Computed values

ferroelectric o-phase (Pca21) Hf0.5Zr0.5O2 (001) layer between two grounded W (110) contacts, 8 cation planes thick, ordered alloy, bcc W strained to fit the film, single domain, polarization counted from cubic fluorite, with Si in place of all the outermost cations at its top interface, polarized toward the top interface by LDA on r²SCAN+rVV10 geometries (remark: the same calculation in HSE06 missed its lab check) => electron barrier height for polarization directed away from the interface 1.24 eV, electron barrier height for polarization directed toward the interface 0.96 eV, hole injection barrier at the electrode from which the polarization points away 2.76 eV, p-type SBH (polarization into the interface) 3.04 eV